| Compound | Case | Functional | Remark | Standard Gibbs energy change at 25 °C [kJ/mol] |
|---|---|---|---|---|
| aqueous conversion of [Sn(C2H4O7P2)(H2O)2]²⁻ (distorted seesaw, singlet, ligand bound by 2 phosphoryl O, protonated at alcohol O) to [Sn(C2H5O7P2)(OH)]²⁻ (trigonal pyramidal, singlet, ligand bound by 2 phosphoryl O, protonated at alcohol O and phosphoryl O) | balanced by liquid water; ligand, in any protonation state: 1-hydroxyethane-1,1-diphosphonate | r²SCAN-D4/SMD//B3LYP-D4 with no outer waters | not checked against measurements | -3.2 |
| aqueous conversion of [Ga(HCO3)(OH)(H2O)4]⁺ (octahedral, singlet, ligand bound by 1 O, protonated at O) to [Ga(HCO3)(OH)(H2O)3]⁺ (octahedral, singlet, ligand bound by 2 O, protonated at O) | balanced by liquid water; ligand, in any protonation state: carbonate | r²SCAN-D4/SMD//B3LYP-D4 with no outer waters | not checked against measurements | 11.5 |
| aqueous conversion of [Mn(C6H4O2)(H2O)4] (octahedral, sextet, ligand bound by 2 phenolic O) to [Mn(C6H5O2)(OH)(H2O)2] (trigonal bipyramidal, sextet, ligand bound by 1 phenolic O and 1 phenolic OH, protonated at coordinated phenolic O) | balanced by liquid water; ligand, in any protonation state: catecholate | PBE0-D3(BJ)/SMD//B3LYP-D4 with no outer waters | not checked against measurements | 17.5 |
| the aqueous conversion of [MoO3Cl]⁻ (tetrahedral, singlet) to [MoO2Cl(OH)2]⁻ (trigonal bipyramidal, singlet) | balanced by liquid water | LC-ωPBE-D3(BJ)/SMD//B3LYP-D4 with no outer waters | not checked against measurements | 19.0 |
| aqueous conversion of [Fe(NH3)5(H2O)]³⁺ (octahedral, doublet) to [Fe(NH3)5(H2O)]³⁺ (octahedral, sextet) | - | ωB97M-V/SMD//B3LYP-D4 with 12 explicit outer waters and a learned potential's vibrations | not checked against measurements; unsure by about 10 kJ/mol | 29.0 |
| aqueous conversion of [Ge(C3H3O4)(OH)3] (tetrahedral, singlet, ligand bound by 1 carboxyl O, protonated at carboxyl O) to [Ge(C3H2O4)(OH)2(H2O)2] (octahedral, singlet, ligand bound by 2 carboxyl O) | balanced by liquid water; ligand, in any protonation state: malonate | LC-ωPBE-D3(BJ)/SMD//B3LYP-D4 with no outer waters | not checked against measurements | 29.2 |
| aqueous conversion of [WO2F3(H2O)]⁻ (distorted octahedral, singlet) to [WO2F3]⁻ (trigonal bipyramidal, singlet) | balanced by liquid water | r²SCAN-D4/SMD//B3LYP-D4 with no outer waters | not checked against measurements | 5.3 |
| aqueous conversion of [AlF3(OH)]⁻ (tetrahedral, singlet) to [AlF3(OH)(H2O)]⁻ (trigonal bipyramidal, singlet) | balanced by liquid water | r²SCAN-D4/SMD//B3LYP-D4 with no outer waters | not checked against measurements | 23.2 |
| aqueous conversion of [MoOF4(H2O)]⁻ (distorted octahedral, doublet) to [MoOF4]⁻ (square pyramidal, doublet) | balanced by liquid water | ωB97M-V/SMD//B3LYP-D4 with no outer waters | not checked against measurements | 5.0 |
| aqueous conversion of [In(C3H3NS)(H2O)5]³⁺ (octahedral, singlet, ligand bound by 1 ring N) to [In(C3H3NS)(H2O)6]³⁺ (pentagonal bipyramidal, singlet, ligand bound by 1 ring N) | balanced by liquid water; ligand, in any protonation state: thiazole | ωB97M-V/SMD//B3LYP-D4 with no outer waters | not checked against measurements | 15.9 |
| aqueous conversion of [Fe(C2H4O7P2)(H2O)4]²⁻ (octahedral, quintet, ligand bound by 2 phosphoryl O, protonated at alcohol O) to [Fe(C2H5O7P2)(OH)(H2O)2]²⁻ (trigonal bipyramidal, quintet, ligand bound by 2 phosphoryl O, protonated at alcohol O and phosphoryl O) | balanced by liquid water; ligand, in any protonation state: 1-hydroxyethane-1,1-diphosphonate | ωB97M-V/SMD//B3LYP-D4 with no outer waters | not checked against measurements | 7.3 |
| aqueous conversion of [Pb(NH3)(H2O)5]²⁺ (distorted pentagonal pyramidal, singlet) to [Pb(NH3)(H2O)3]²⁺ (seesaw, singlet) | balanced by liquid water | LC-ωPBE-D3(BJ)/SMD//B3LYP-D4 with no outer waters | not checked against measurements | -14.0 |
| aqueous conversion of [Al(C3H3O4)(H2O)4]²⁺ (octahedral, singlet, ligand bound by 2 carboxyl O, protonated at carboxyl O) to [Al(C3H3O4)(H2O)5]²⁺ (octahedral, singlet, ligand bound by 1 carboxyl O, protonated at carboxyl O) | balanced by liquid water; ligand, in any protonation state: malonate | r²SCAN-D4/SMD//B3LYP-D4 with no outer waters | not checked against measurements | -6.9 |
| aqueous conversion of [In(C2H4NO2)2(H2O)2]⁺ (octahedral, singlet, ligand bound by 2 amine N and 2 carboxyl O) to [In(C2H4NO2)2(H2O)3]⁺ (capped octahedral, singlet, ligand bound by 2 amine N and 2 carboxyl O) | balanced by liquid water; ligand, in any protonation state: glycinate | LC-ωPBE-D3(BJ)/SMD//B3LYP-D4 with no outer waters | not checked against measurements | 26.2 |
| aqueous conversion of [Ni(C2H5O7P2)(H2O)4]⁻ (octahedral, triplet, ligand bound by 2 phosphoryl O, protonated at alcohol O and phosphoryl O) to [Ni(C2H5O7P2)(H2O)3]⁻ (octahedral, triplet, ligand bound by 3 phosphoryl O, protonated at alcohol O and phosphoryl O) | balanced by liquid water; ligand, in any protonation state: 1-hydroxyethane-1,1-diphosphonate | ωB97M-V/SMD//B3LYP-D4 with no outer waters | not checked against measurements | 4.5 |
| aqueous conversion of [VO2(H2O)4]⁺ (distorted octahedral, singlet) to [VO2(H2O)3]⁺ (trigonal bipyramidal, singlet) | balanced by liquid water | ωB97M-V/SMD//B3LYP-D4 with no outer waters | not checked against measurements | 1.6 |